[HISS] interstitial oxygen near the interface between amorphous HfO₂ and the underlying amorphous SiO₂, in a-HfO₂ 1.0 Å from interface 2, nearest neighbours 2 Hf + 1 O when q = +2, 2 Hf + 1 Si when q = -2 (remark: one site in one model; the defect moves or rebonds away from this site; the same calculation in HSE06 missed its lab check): Et − Ev (+2/0), a-HfO₂ = 1.51 eV